First-principles data

According to BEEF-vdW, LaPdP in I4<sub>1</sub>md has a volume of 21.6 Å³ per atom.
According to TASK, In<sub>4</sub>GaAl<sub>3</sub>Sb<sub>8</sub> in P-4m2 has an electron effective mass of 0.08 electron masses.